| Formula | Symmetry | Case | Method | Remark | Result |
|---|---|---|---|---|---|
| 4H-SiC | - | pair made of B incorporated on the Si sublattice and a C monovacancy, 4H polytype, charge -1, C1 symmetry, local vibrational mode: the highest of 2, mostly of atoms other than the defect's B, in a phonon gap | r2SCAN | its lab check passed, but had no case like this | isotope shift of the harmonic wavenumber (¹⁰B in place of ¹¹B at the defect's B) 0.9 cm-1; isotope shift of the harmonic wavenumber (¹³C in place of ¹²C at a C 1.63 Å from the defect's B) -8.8 cm-1 |
| monoclinic HfO2 | P21/c | C on O's site next to Zr on Hf's site, charge +4, at a 3-fold site of O, C1 symmetry, local vibrational mode: the 3rd highest of 3 | r2SCAN | its lab check passed, but had no case like this; may lie within the host's longitudinal optical band | isotope shift of the harmonic wavenumber (¹³C in place of ¹²C at the defect's C) -4.4 cm-1 |
| diamond cubic Si | - | pair made of N on a lattice site and a single vacancy, charge +1, C3v symmetry, local vibrational mode: the only one, 2-fold degenerate | r2SCAN | - | isotope shift of the harmonic wavenumber (¹⁵N in place of ¹⁴N at the defect's N) -17.7 cm-1 |
| beta-Si$_3$N$_4$ | - | pair made of Ge incorporated on the Si sublattice and a H interstitial, charge -1, Cs symmetry, local vibrational mode: the highest of 2, mainly a stretch of N-H | r2SCAN | - | isotope shift of the harmonic wavenumber (D in place of the defect's H) -955.2 cm-1; harmonic H/D wavenumber ratio (D in place of the defect's H) 1.370; isotope shift of the harmonic wavenumber (¹⁵N in place of ¹⁴N at an N 1.01 Å from the defect's H) -7.4 cm-1 |
| alpha-GaN | - | pair made of B incorporated on the Ga sublattice and a H interstitial, charge +1, Cs symmetry, local vibrational mode: the 8th highest of 13, mostly of atoms other than the defect's H and B, in a phonon gap | r2SCAN | its lab check passed, but had no case like this | isotope shift of the harmonic wavenumber (D in place of the defect's H) -7.9 cm-1; harmonic H/D wavenumber ratio (D in place of the defect's H) 1.016; isotope shift of the harmonic wavenumber (¹⁰B in place of ¹¹B at the defect's B) 0.7 cm-1; isotope shift of the harmonic wavenumber (¹⁵N in place of ¹⁴N at an N 1.01 Å from the defect's H) -5.3 cm-1 |
| monoclinic ZrO2 | P21/c | C on O's site next to Ti on Zr's site, charge -2, at a 4-fold site of O, C1 symmetry, local vibrational mode: the only one, mainly a stretch of Ti-C | r2SCAN | its lab check passed, but had no case like this; the structure may be metastable in r2SCAN | isotope shift of the harmonic wavenumber (¹³C in place of ¹²C at the defect's C) -26.4 cm-1; isotope shift of the harmonic wavenumber (⁴⁶Ti in place of ⁴⁸Ti at a Ti 1.89 Å from the defect's C) 1.0 cm-1 |
| cubic diamond (C) | - | H interstitial, charge +1, C1 but nearly C2 symmetry, local vibrational mode: the highest of 2, an asymmetric C-H-C stretch | r2SCAN | rough, as the stretch pulls hard on its neighbours | isotope shift of the harmonic wavenumber (D in place of the defect's H) -866.8 cm-1; harmonic H/D wavenumber ratio (D in place of the defect's H) 1.391 |
| bixbyite In$_2$O$_3$ | - | pair made of Al incorporated on the In sublattice and a H interstitial, charge +1, C1 symmetry, local vibrational mode: the 2nd highest of 4, a bend or wag of H across its bond to O | r2SCAN | - | isotope shift of the harmonic wavenumber (D in place of the defect's H) -269.0 cm-1; harmonic H/D wavenumber ratio (D in place of the defect's H) 1.374 |
| sinoite (Si$_2$N$_2$O) | - | pair made of an O-on-N antisite and a H interstitial, charge 0, C1 symmetry, local vibrational mode: the highest of 2, mainly a stretch of Si-H | r2SCAN | - | isotope shift of the harmonic wavenumber (D in place of the defect's H) -665.8 cm-1; harmonic H/D wavenumber ratio (D in place of the defect's H) 1.392; isotope shift of the harmonic wavenumber (³⁰Si in place of ²⁸Si at a Si 1.46 Å from the defect's H) -2.3 cm-1 |
| alpha-Al$_2$O$_3$ | R-3c, No. 167 | pair made of C incorporated on the O sublattice and C incorporated on the O sublattice, charge -1, C1 symmetry, local vibrational mode: the highest of 2 | r2SCAN | its lab check passed, but had no case like this | isotope shift of the harmonic wavenumber (¹³C in place of ¹²C at both of the defect's C) -29.4 cm-1 |
| ordered Hf$_{0.5}$Zr$_{0.5}$O$_2$ | Pc, No. 7 | pair made of C incorporated on the O sublattice and a H interstitial, polar orthorhombic phase, Hf and Zr in alternate (001) planes, charge +1, at a 3-fold site of O, C1 symmetry, local vibrational mode: the highest of 4, mainly a stretch of C-H | r2SCAN | the structure may be metastable in r2SCAN | isotope shift of the harmonic wavenumber (D in place of the defect's H) -817.1 cm-1; harmonic H/D wavenumber ratio (D in place of the defect's H) 1.366; isotope shift of the harmonic wavenumber (¹³C in place of ¹²C at the defect's C) -8.2 cm-1 |
| alpha-quartz SiO$_2$ | - | pair made of P incorporated on the Si sublattice and an O self-interstitial, charge +1, C1 symmetry, local vibrational mode: the 2nd highest of 2, shared by the defect's P and O, in a phonon gap | r2SCAN | its lab check passed, but had no case like this | isotope shift of the harmonic wavenumber (¹⁸O in place of ¹⁶O at the defect's O) -17.3 cm-1; isotope shift of the harmonic wavenumber (¹⁸O in place of ¹⁶O at an O 1.47 Å from the defect's O) -18.7 cm-1 |